{"compound": "H3PO4 attack on a Si(OH)3-OSiH3 cluster representing SiO2 with Si–O bond rupture in aqueous medium", "system": "microsolvated by 3 extra waters, 1 mol/L etchant, associative route, not the most favorable path found", "method": "DLPNO-CCSD(T)/CBS//B3LYP-D4 plus ωB97M-V/SMD solvation", "remark": "this method missed its lab check", "overall free-energy barrier ΔG‡ (25 °C, largest climb from the reactants or any earlier minimum) [kJ mol⁻¹]": 100.7}